{"compound": "non-crystalline InGaZnO4 carrying 6.9 OH per nm² of surface", "system": "surface Zn atom (bonded to 4 O; 1.9 Å below the adsorbate-free surface's top heavy atom) beside reacted SiCl4 (split into Cl3Si (on O) and Cl (on Ga)), adsorbate coverage of 0.86 per nm²", "method": "PBEsol ΔSCF on r2SCAN+rVV10 geometries", "remark": "its lab check passed, but had no case like this; one small patch, and a learned potential made the glass; the surface is metastable, as it has a lower form; other products may be lower", "XPS chemical shift of Zn 2p3/2 from the substrate component [eV]": 0.26}
{"compound": "bare wurtzite ZnO(10-10)", "system": "surface Zn atom (bonded to 3 O, and to N of the adsorbate; 0.2 Å above the adsorbate-free surface's top heavy atom) beside the adsorbed product of the step SiMe3(NMe2) → SiMe3* + NMe2*, coverage 0.75 per nm²", "method": "r2SCAN ΔSCF on r2SCAN+rVV10 geometries", "remark": "its lab check passed, but had no case like this; the product may have lower forms", "XPS chemical shift of Zn 2p3/2 from the substrate component [eV]": 0.80, "Zn 2p3/2 CLS in the initial-state approximation, relative to the substrate peak [eV]": 0.77, "screening component of the substrate-referenced zinc 2p3/2 binding-energy shift [eV]": 0.03}